First-principles data

compound  space group  case  functional  remark  result  expt.
NaInTiF6  P312  -  PBEsol  -  ΔEf -2.90 eV/atom  -
ordered Zr₀.₅Ti₀.₅N  C2  -  BLYP  -  density of states within about 0.4 eV of the Fermi energy 0.427 states/eV per atom  -
CsNa₂SbSe₄  I4̄2m  +1.6% uniaxial strain along [100]  mBEEF  -  me* 1.09 m_e  -
molybdenum trioxide-II  P2₁/m  +1.5% shear strain between [100] and [010]  r2SCAN  doubtful  hole conductivity effective mass (directional harmonic mean) 1.704 m_e  -
TaW₃Pt₂  Cmmm  -  r2SCAN  -  ρ_calc 19.60 g cm⁻³; mean nearest-neighbour distance 2.734 Å; cell length a 3.512 Å; lattice parameter b 4.195 Å; ⟨d⟩ from the Pt site to its 14 NNs 2.922 Å  -
BiVF₆  R3̄  on the lattice of BiCrF6  TASK  -  magnetic moment 0.25 Bohr magnetons per atom  -
BaPtNiAl5  Imm2  -  LDA  -  calculated E_gap 0.00 eV  -
AgAsSe  P21/m  -  SevenNet-0 (machine-learned potential)  doubtful: it relaxed to a cell whose proportions differ from the given one's by over 8%  ΔEf -0.05 eV/atom  -
CuGaClBr3  P1  -  PET-OMAD-S (machine-learned potential)  without LO-TO splitting  highest-frequency Γ mode without LO–TO splitting 327 cm^-1  -
C₂As₂F₁₂N₂Te₄  P2₁/c  at 2 GPa  r2SCAN+D3(BJ)  -  me* 1.53 m_e  -
CaGeTe₂  Fd3̄m  -  HSE06  -  cell volume per atom 29.8 Å³ per atom  -
MgSn₃N₄  Pm3̄m  -  HISS+SOC  -  cell volume per atom 12.4 Å³ per atom  -
chromium selenide bromide  C2/m  on the lattice of CrTeBr  HSE06  -  calculated E_gap 1.79 eV  -
Ba2BiTaO6  R-3  -0.8% uniaxial strain along [11-20]  PET-OMat-S (machine-learned potential)  doubtful: the cells may differ in a second way, such as a distortion that only some of them made, so their differences needn't come from the stated change  E_strained − E_unstrained -0.666 meV atom⁻¹; axial stress under uniaxial loading (tensile positive) 0.136 GPa  -
CsCl-type lead sulfide  -  at 3 GPa  r2SCAN+D3(BJ)  -  calculated E_gap 0.00 eV  PbS (cubic, Fm-3m) at ambient pressure: band gap = 0.41 eV (298 K)
TaRh₂Al  P4/mmm  -  HSE06  -  Debye temperature from elastic constants 430.6 K  -